First-principles data

ZrAgAl in Cmcm, #63, (001) surface, slab thickness = 10.8 Å by hybrid DFT (HSE06) (remark: doubtful: it includes the strain energy of another functional's geometry) → specific surface energy 1.48 J/m2
MnTe2 in P-3m1, #164, gallium substituting for manganese (GaMn), 1 out of 9 by r2SCAN+rVV10 → density of states within about 0.4 eV of the Fermi energy 0.418 states/eV per atom, spin polarization ratio near the Fermi energy 47.53 %, net spin magnetic moment per cell 24.58 Bohr magnetons, highest spin moment of any atom 3.753 Bohr magnetons
Ir7Rh in Fm-3m, neutral Ir vacancy (next to 12 Ir), 32-atom cell, Rh-rich by r2SCAN+SOC (remark: doubtful) → defect formation energy 1.65 eV
Ba2Au6Tl3In3 in Pm, #6 by SevenNet-l3i5 (machine-learned potential) → mean atomic volume 26.9 Å3/atom
MnC2O6 in R-3, #148, two-dimensional crystal, layer count 4 by hybrid DFT (HSE06) → highest spin moment of any atom 2.818 Bohr magnetons
Ca2Ga7Ge in P-4m2, #115, neutral gallium vacancy (VGa) (site 2 of 5), 30-atom supercell by hybrid DFT (HSE06) → density of states within about 0.4 eV of the Fermi energy 0.234 states/eV per atom
Ba2CuN2 in I4/mmm, Rb substituting for Ba, 1 in 10 by r2SCAN+SOC → density of states within about 0.4 eV of the Fermi energy 0.613 states/eV per atom
MnCo3B2 in Fmm2, #42 by DFT-PBEsol → enthalpy of formation -0.34 eV/atom
Zr5Sn4 in P6_3/mcm, #193, lead substituting for tin (PbSn) (8-fold site), x_Pb = 12.5% by rSCAN → density of states within about 0.4 eV of the Fermi energy 0.559 states/eV per atom
La5Ru2 in P-1 by optB88-vdW → density of states within about 0.4 eV of the Fermi energy 0.953 states/eV per atom
Co4Ni2Pt3Cu in Cm, #8 by DFT-PBEsol → enthalpy of formation -0.01 eV/atom
Ta3NbMo2 in P4/mmm by DFT (r2SCAN) → cell length a 3.229 Å, cell length c 9.840 Å, density 13.39 g/cm³, average nearest-neighbor distance ⟨dNN⟩ 2.787 Å, closest atom–atom distance 2.762 Å
BaPb3, (0001) film, about 14 Å thick, with Sn for the outermost Pb by hybrid DFT (HSE06) → calculated bandgap energy 0.00 eV
HfTiGe in P4/nmm, #129 by HISS → density of states within about 0.4 eV of the Fermi energy 0.542 states/eV per atom
Fe2PdAl2B2 in Cmmm, #65, (100) surface, slab thickness = 7.2 Å by DFT (r2SCAN) → density of states within about 0.2 eV of the Fermi energy 0.406 states/eV per atom, spin polarization ratio near the Fermi energy -31.83 %, highest spin moment of any atom 2.153 Bohr magnetons
SnPtO4 in C2/m, #12, two-dimensional crystal, layer count 2 by rVV10 → E_vac − E_VBM 7.54 eV